ordered Sr₂ZnSb₀.₅P₁.₅ (Cm) by MACE-MPA-0 (machine-learned potential) -> ΔHf -0.9 eV per atom
SrPbTi6O14 (Pm) by MACE-MPA-0+D3(BJ) (machine-learned potential) -> ΔHf -3.1 eV per atom